DFT results

Within PBEsol ΔSCF on r2SCAN+rVV10 geometries, a surface Pd atom (bonded to 9 Pd, and to C and Ru of the adsorbate; 0.1 Å above the adsorbate-free surface's top heavy atom) beside intact adsorbed Ru(EtCp)2 on bare Pd(111) slab (0.95 nm⁻² coverage) (remark: its lab check passed, but had no case like this; partly dissociated, with a bond stretched by over 18%) is found to have a Pd 3d5/2 BE (vs. EF, one-point calibration to experiment) of 335.17 eV and a Pd 3d5/2 binding energy shift relative to the substrate peak of 0.09 eV.